Formula, System, Functional, Result
monoclinic hafnium dioxide, "tin–niobium complex (Sn_{Hf}–Nb_{Hf}), charge -2, spin 1/2, about C1 symmetry, nucleus: Hf with 7 O at 2.06 to 2.26 Å, 3.42 Å from the atom with the most spin", HSE06, net spin on the atom (in its Voronoi cell) 0.004 electrons; net d spin on the atom (in its PAW sphere) 0.004 electrons
c-silicon, "lithium–gold complex (Li_{i}–Au_{Si}), charge -1, spin 1/2, about C1 symmetry, nucleus: Si with 3 Si at 2.34 to 2.37 Å, 1 Au at 2.44 Å and 1 Li at 2.71 Å, with the most spin", PBEsol on HSE06 geometries, net spin on the atom (in its Voronoi cell) 0.189 electrons